First-principles data

cubic ClCsO4 by HSE06 → theoretical smallest direct gap 7.060 eV